Simulation summary

amorphous HfO2 with 6.7 F per nm², reaction HfCl4 → HfCl4* (between the inhibitors) at a full inhibitor layer of aniline (bound by aniline → aniline*; 3.3 per nm²), less one molecule per cell,, 1.19 nm² cell, gas at 10 Pa by transition-state theory on HSE06-D3(BJ)//r²SCAN+rVV10 (remark: not checked against measurements; a lower path may exist; from a constrained structure, not a true saddle; one patch of a glass that a learned potential made; the slab has a lower form; the top may be a constrained point on the way into the layer; with estimated vibrations) → log10 of the rate constant from the adsorbed state in s⁻¹ at 250 °C 7.0